Formula, Symmetry, System, Method, Ionisation energy [eV]
rhombohedral InAgAsI(11-20) surface, "R3m, rhombohedral", t_film = 6.5 Å, LDA, 5.49